MACE-MPA-0 (machine-learned potential) run on Sr2AgCuO4 [C2/m] finished: enthalpy of formation = -1.7 eV atom⁻¹
r²SCAN run on CsRbS [F-43m] finished: calculated density = 3.260 g/cm³, average nearest-neighbor distance = 3.460 Å, a-axis length = 7.991 Å, mean S-site bond distance (CN = 8) = 3.460 Å
GGA-PBEsol run on Mo-Co compound MoCo [Pmma] finished: density of states within about 0.2 eV of the Fermi energy = 0.889 states/eV per atom, Fermi-surface average of v_F = 3.904 10⁵ m/s
GGA-PBEsol run on CaMg₅N₂Bi₂ [I4/mmm] finished: polycrystalline transverse sound velocity = 3.181 km/s, Debye temperature from elastic constants = 399.8 K